Simulation summary

Formula & Case & Functional & Remark & Result \\
\hline
RuO(hfac)(ads) on Ru(0001) & hfac: hexafluoroacetylacetonate & rev-vdW-DF2 & - & net Bader charge on the adsorbate -1.63 e; work function change on adsorption (one adsorbate per 1.59 nm²) 0.11 eV; highest harmonic wavenumber of the adsorbate 2993 cm-1 \\
the gas-phase dissociative electron attachment e⁻ + SnMeI → SnMe⁻ + I & - & CCSD(T)//ωB97X-D3(BJ) & not checked against measurements & thermochemical threshold energy at 0 K 1.82 eV \\
glassy Ga$_2$O$_3$ & O atom (bonded to 3 Ga at 1.83 to 1.89 Å), defect-free, quenched sample 4 & LAK on r2SCAN geometries & such values missed their lab check; a learned potential made the glass & quadrupole coupling C_Q of ¹⁷O 6.19 MHz \\
h-BN-like AlN with 8.33% Gd substitution on the cation sublattice, layers constrained to be planar & clamped to the wurtzite phase's (0001) plane at +2% biaxial strain, one quasi-random Al44Gd4N48 cell & DFT (r2SCAN) & not checked against measurements & energy relative to the wurtzite film 294.7 meV per formula unit \\
O vacancy with added H near the amorphous Al$_2$O$_3$/amorphous InGaZnO$_4$ interface & 6.4 Å into the amorphous InGaZnO4 from interface 1 & hybrid DFT (HSE06) & one site in one model; the defect moves or rebonds away from this site; a lower structure may be missing; the passivant doesn't stay bonded at the defect; includes a wider rearrangement of the stack; not checked against measurements & passivation reaction energy (negative if exothermic) exchanging atoms with H2 molecules (Fermi level at mid-gap of amorphous InGaZnO4) -1.93 eV \\
SiOCH, modeled as methylated amorphous SiO$_2$ with 2.8 Si-CH$_3$ and 1.4 OH per nm² & GeH4 adsorbed, 1.45 nm² cell & transition-state theory on HSE06-D3(BJ)//r2SCAN+rVV10 & not checked against measurements; one patch of a glass that a learned potential made; the slab may have a lower form & Arrhenius activation energy of molecular desorption (250 °C) 0.29 eV; log10 of the rate constant of molecular desorption in s⁻¹ (150 °C) 10.4; log10 of the rate constant of molecular desorption in s⁻¹ (250 °C) 11.1; log10 of the rate constant of molecular desorption in s⁻¹ (350 °C) 11.5; log10 of the rate constant of molecular desorption in s⁻¹ (450 °C) 11.8 \\
polar Pca2₁ phase of Hf$_{0.5}$Zr$_{0.5}$O$_2$ doped with N on 3.12% of anion sites and compensated by vacancies on 1.56% of O sites & stress-free, one quasi-random Hf16Zr16O61N2 cell, uniform polarization reversal with oxygen crossing the cation planes, through Pbcm & DFT (LDA) & the same calculation in r2SCAN+rVV10 missed its lab check; real films switch at far lower fields & intrinsic coercive field from the path's steepest slope (forward) 19.8 MV/cm; intrinsic coercive field from the path's steepest slope (backward) 19.2 MV/cm \\
transfer of the CH$_3$NC(CH$_3$)NCH$_2$ ligand from adsorbed Co(CH$_3$NC(CH$_3$)NCH$_2$) to the Co(0001) surface, giving Co* and CH$_3$NC(CH$_3$)NCH$_2$* & - & harmonic transition-state theory on r2SCAN+rVV10//rev-vdW-DF2 & the same calculation in rev-vdW-DF2 missed its lab check on barriers & log10 of the forward rate constant in s⁻¹ (200 °C) 5.0; log10 of the forward rate constant in s⁻¹ (300 °C) 6.3; log10 of the forward rate constant in s⁻¹ (400 °C) 7.2; log10 of the backward rate constant in s⁻¹ (300 °C, per site at unit coverages) 10.7 \\
gaseous Mo(NH2)4 & name: tetraamidomolybdenum & CCSD(T)//ωB97X-D3(BJ) & not checked against measurements; a ground state's spin is unsure & adiabatic electron affinity 0.24 eV; anion vertical detachment energy 0.81 eV \\
amorphous TiO$_2$ surface bearing 4.1 OH groups per nm² & reaction OH* + aniline → NHPh* + H2O, 1.46 nm² cell & HSE06-D3(BJ)//r2SCAN+rVV10 & not checked against measurements; one patch of a glass that a learned potential made & reaction energy (from the separated reactants to the adsorbed products) -0.98 eV; reaction energy (from the separated reactants to the separated products) -0.19 eV; desorption energy of the gaseous product 0.79 eV \\
the gas-phase dissociative electron attachment e⁻ + InMe(OEt) → InMe + OEt⁻ & - & PBE0-D3(BJ)//ωB97X-D3(BJ) & not checked against measurements & thermochemical threshold energy at 0 K 0.28 eV \\
NH$_2$NH* → NHNH* + H* on the Mo/N-terminated β-Mo$_2$N(001) surface & - & harmonic transition-state theory on RPBE//rev-vdW-DF2 & - & log10 of the forward rate constant in s⁻¹ (200 °C) 5.3; log10 of the forward rate constant in s⁻¹ (300 °C) 6.6; log10 of the forward rate constant in s⁻¹ (400 °C) 7.6; log10 of the backward rate constant in s⁻¹ (300 °C, per site at unit coverages) -0.2 \\